First-principles data

With DFT-LDA, we obtain for ordered Sn₀.₅GeSi₁.₅N₄ (C2/m, no. 12) (uniaxial [100] strain of +3.6%) an elastic strain energy of 16.71 meV/atom and a uniaxial tensile stress (negative in compression) of 15.08 GPa.